Compound, Space group, Method, Result
ZrTiGe2Sb2, P4mm, r2SCAN, PDOS(E_F) of zirconium 4d orbitals per eV per atom of Zr 0.59; PDOS(E_F) of titanium 3d orbitals per eV per atom of Ti 0.77; PDOS(E_F) of germanium 4s orbitals per eV per atom of Ge 0.017; PDOS(E_F) of germanium 4p orbitals per eV per atom of Ge 0.14; PDOS(E_F) of antimony 5s orbitals per eV per atom of Sb 0.010; PDOS(E_F) of antimony 5p orbitals per eV per atom of Sb 0.22
Rh4IrPd, P4/mmm, r2SCAN, elastic constant C11 499 GPa; elastic constant C12 138 GPa; elastic constant C13 204 GPa; elastic constant C33 401 GPa; elastic constant C44 165 GPa; elastic constant C66 116 GPa
RbK3S2, Pmc21, r2SCAN+rVV10 shifted to the HSE06 gap, index of refraction along a at a wavelength of 589 nm 1.89; refractive index at 589 nm for light polarized along b 1.91; refractive index n_c at 589 nm 1.90
MoTe3, P21/c, r2SCAN+rVV10, m*_e (∥ layers) 0.76 m_0; conduction-band density-of-states effective mass 1.1 m_0; conduction band effective density of states N_c at 300 K 3e+19 per cm³; energy difference from the first conduction band to the next with the same spin 0.27 eV; m_h 2.3 m_0; in-plane hole mass 1.7 m_0
Pr2ZnPdO6, P21/c, r2SCAN, O 2p PDOS per atom integrated over occupied states 5.0; occupied O 2p band centre relative to the VBM -2.43 eV
Ta4Nb3Pd, P4/mmm, r2SCAN, Ta–Nb nearest-neighbor distance 2.81 Å; Ta–Pd nearest-neighbor distance 2.83 Å
Ti6WFe5, Immm, r2SCAN, Ti–Fe nearest-neighbor distance 2.58 Å; Ti–W nearest-neighbor distance 2.66 Å
NpTa4O12, I4/mmm, r2SCAN shifted to the HSE06 gap, direct absorption onset at α = 1 μm⁻¹ 3.60 eV; computed E_onset − E_g 0.04 eV; direct absorption onset at α = 10 μm⁻¹ 4.76 eV; absorption coefficient at 589 nm from direct transitions 0.00 per μm; ideal solar cell efficiency for a 0.5 μm thick absorber with direct absorption only 0.8 %
CsKU2O7, P4/mmm, r2SCAN, U 5f PDOS per atom integrated over occupied states 2.5; occupied U 5f band centre relative to the VBM -2.16 eV; O 2p PDOS per atom integrated over occupied states 4.6; occupied O 2p band centre relative to the VBM -2.31 eV
MgB4, Pnma, r2SCAN, elastic constant C11 241 GPa; elastic constant C12 13.1 GPa; elastic constant C13 175 GPa; elastic constant C22 515 GPa; elastic constant C23 37.7 GPa; elastic constant C33 297 GPa
MnAl3, I4/mmm, r2SCAN, elastic constant C11 148 GPa; elastic constant C12 69.7 GPa; elastic constant C13 58.4 GPa; elastic constant C33 162 GPa; elastic constant C44 79.6 GPa; elastic constant C66 91.1 GPa
Mg3InSe4, P-43m, r2SCAN+rVV10, E_f -1.1 eV per atom